tetragonal Ir2PdGa3 (space group P4/mmm) / r2SCAN / DOS near EF (about ±0.2 eV) 0.229 states/eV per atom / ħω_p (directional average) 5.894 eV / basal-plane Drude plasma energy ħω_p 5.523 eV / unscreened plasma frequency along c 6.575 eV / ⟨ρλ⟩ (orientational average) 13.76 10⁻¹⁶ Ω m² / basal-plane resistivity scaling figure of merit (ρ0λ) 15.25 10⁻¹⁶ Ω m²
cubic MgIrAgAl (space group F-43m) / rev-vdW-DF2 / DOS near EF (about ±0.2 eV) 0.359 states/eV per atom / ⟨vF⟩ 8.341 10⁵ m/s / Hill-averaged shear modulus GH 44.28 GPa / E_VRH 119.9 GPa / elastic tensor component C11 162.7 GPa / elastic tensor component C12 123.9 GPa
C54 TiSi2, (100) biaxial strain, ε∥ = +1.6%, ε⊥ = 0 / HSE06 / DOS near EF (about ±0.2 eV) 0.298 states/eV per atom
hexagonal Hg2WMoN4 (space group P-6m2) / r2SCAN / DOS near EF (about ±0.2 eV) 0.404 states/eV per atom
hexagonal Zr3Au3Cu2 (space group P-62m) / BLYP / DOS near EF (about ±0.2 eV) 1.035 states/eV per atom
TaIrCo4 (space group F-43m) / PBEsol+SOC / DOS near EF (about ±0.2 eV) 1.565 states/eV per atom / maximum spin magnetic moment on a single atom 1.353 μ_B / maximum magnitude of the site-projected orbital moment 0.094 μ_B
trigonal VZr2S3Se3 (space group P3m1) / HSE06 / DOS near EF (about ±0.2 eV) 0.189 states/eV per atom / spin polarization around the Fermi energy 85.88 % / maximum spin magnetic moment on a single atom 1.648 μ_B
tetragonal MgSc2Pd3 (space group P4/mmm), uniaxially strained by +3.6% along [110], zero transverse strain / TPSS (remark: doubtful) / DOS near EF (about ±0.2 eV) 0.507 states/eV per atom
hexagonal ZrVAs2 (space group P63mc) / r2SCAN (remark: not the ground state) / DOS near EF (about ±0.2 eV) 0.587 states/eV per atom / spin polarization around the Fermi energy 30.74 % / maximum spin magnetic moment on a single atom 2.176 μ_B
monoclinic Ba2N2Te (space group C2/m) / WC / DOS near EF (about ±0.2 eV) 0.468 states/eV per atom
cubic WRu3 (space group Pm-3m) / HSE06 / DOS near EF (about ±0.2 eV) 0.710 states/eV per atom / ⟨vF⟩ 5.895 10⁵ m/s
WC-type HfS / MS2 / DOS near EF (about ±0.2 eV) 0.061 states/eV per atom